DFT results

With HSE06-D3(BJ)//r2SCAN+rVV10, we obtain for the reaction O-H* + MoOF4 → O-MoOF3* + HF at a full inhibitor layer of bis(dimethylamino)dimethylsilane (bound by SiMe2(NMe2)2 + H* → SiC4H12N* + C2H7N; 2.1 per nm²) on amorphous SiO2 with 4.1 OH per nm² (1.45 nm² cell) (remark: not checked against measurements; one patch of a glass that a learned potential made; the slab has a lower form) a saddle-point energy relative to the isolated reactants of 0.25 eV, a ΔE‡ (from the adsorbed state) of 1.23 eV, a TS energy on the inhibited surface relative to that on the uninhibited surface, each at its best site of 0.76 eV, a reaction energy from the separated reactants to the adsorbed products of 0.03 eV and an E(separated products) − E(separated reactants) of 0.17 eV.